Computed values

## rhombohedral perovskite lanthanum aluminium oxide, molybdenum interstitial defect
r²SCAN results
remark: the guest may have taken a host atom's site
Q_Bader(Mo), q = +6: 2.87 e
Q_Bader(Mo), q = +5: 2.60 e
Q_Bader(Mo), q = +4: 2.29 e